DFT results

clean GaAs (111)A substrate with the (2×2) surface structure, reaction Sb(CH3)3(g) → Sb(CH3)2* + CH3* (dissociative adsorption; Sb(CH3)2 goes to the Ga atom and CH3 to the As atom) at two bonded surface atoms (bare Ga and bare As), 1.66 nm² cell; r²SCAN+rVV10 (remark: a structure isn't fully relaxed); Bader charge of the reacting Ga atom at the transition state 0.56 e; Bader charge of the reacting As atom at the transition state -0.54 e; Bader charge of the reacting Sb atom at the transition state 0.68 e; Bader charge of the reacting C atom at the transition state -0.14 e